one Mn atom on free-standing monolayer 1H-MoSe2 with a vacancy of one Mo and all its six Se neighbours, at the transition state for passing through / r2SCAN+rVV10 / shortest Mn-Se distance 2.98 Å